The reaction O-H* + Hf(MeCp)2Me(OMe) → O-Hf(MeCp)2Me* + MeOH (Hf(MeCp)2Me(OMe) = methoxo(methyl)bis(methylcyclopentadienyl)hafnium) on a-SiO₂ slab with 4.1 surface OH per nm² (1.45 nm² supercell) was studied in r2SCAN+rVV10 (remark: one patch of a glass that a learned potential made; the reference surface relaxed to a lower form; the slab has a lower form), where its H-O distance at the transition state (a bond that the reaction forms) equals 1.01 Å, its Hf-O distance at the transition state (a bond that the reaction forms) equals 2.81 Å, its O-H distance at the transition state (a bond that the reaction breaks) equals 1.55 Å and its lower bound on the transition state's imaginary frequency equals 39 cm-1.